{"formula": "a-InGaZnO4", "case": "O atom (neighbours Ga at 1.91 Å (which has 5 O), Zn at 2.01 Å (5 O), In at 2.08 Å (4 O); 2.61 Å from the defect) at an O vacancy (charge 0; the missing O was bonded to 2 In, 1 Ga and 1 Zn; nearest metals In at 1.8 Å, Zn at 1.9 Å, Ga at 2.2 Å, In at 2.7 Å and Zn at 3.2 Å)", "xc": "r2SCAN with half a core hole", "remark": "such values missed their lab check; a learned potential made the glass", "shift in the O K-edge absorption threshold with respect to the same atom without the defect [eV]": -0.42, "O K-edge XAS spectral centroid relative to that of the same atom in the absence of the defect [eV]": -0.33}